{"compound": "Sr2Ir2CuSi3", "space_group": "Amm2, orthorhombic", "system": "(010) slab, slab thickness = 8.4 Å", "method": "PET-OMat-S (machine-learned potential)", "surface energy [J/m2]": 1.1}
{"compound": "MgScCu2", "space_group": "P63/mmc, hexagonal", "system": "(10-10) slab, slab thickness = 7.6 Å", "method": "r²SCAN+rVV10", "surface energy [J/m2]": 1.8}
{"compound": "TiVW", "space_group": "P4/nmm, tetragonal", "system": "(100) slab, slab thickness = 9.3 Å", "method": "PET-OMAD-S (machine-learned potential)", "surface energy [J/m2]": 2.6}
{"compound": "CaRh2GaSi", "space_group": "I4mm", "system": "(100) surface, 8.2 Å film", "method": "GGA-PBEsol", "surface energy [J/m2]": 1.8}
{"compound": "Mg2Sc3Pd4", "space_group": "P-3m1, trigonal", "system": "(10-10) slab, slab thickness = 7.9 Å", "method": "SevenNet-l3i5 (machine-learned potential)", "surface energy [J/m2]": 0.9}
{"compound": "LaHfRh2", "space_group": "P4/mmm, tetragonal", "system": "(110) slab, slab thickness = 9.2 Å", "method": "HSE06", "remark": "doubtful: it includes the strain energy of another functional's geometry", "surface energy [J/m2]": 1.0}
{"compound": "K2HgCl4", "space_group": "C2/m", "system": "(010) surface, 10.4 Å film", "method": "WC", "remark": "doubtful: it includes the strain energy of another functional's geometry", "surface energy [J/m2]": 0.2}
{"compound": "Ti3Ga", "space_group": "Pm-3m, cubic", "system": "(111) slab, slab thickness = 13.7 Å", "method": "r²SCAN+SOC", "surface energy [J/m2]": 2.0}
{"compound": "La2PtPd2", "space_group": "Immm", "system": "(001) surface, 12.1 Å film", "method": "GGA-PBEsol", "surface energy [J/m2]": 1.4}
{"compound": "AcZnPO", "space_group": "P4/nmm", "system": "(100) surface, 6.1 Å film", "method": "HISS", "remark": "doubtful: it includes the strain energy of another functional's geometry", "surface energy [J/m2]": 1.0}
{"compound": "CuZn2Al", "space_group": "Pmmn, orthorhombic", "system": "(100) slab, slab thickness = 6.4 Å", "method": "HSE06", "remark": "doubtful: it includes the strain energy of another functional's geometry", "surface energy [J/m2]": 0.7}
{"compound": "BaPb3", "space_group": "R-3m", "system": "(0001) surface, 5.7 Å film", "method": "LDA", "remark": "doubtful: it includes the strain energy of another functional's geometry", "surface energy [J/m2]": 0.5}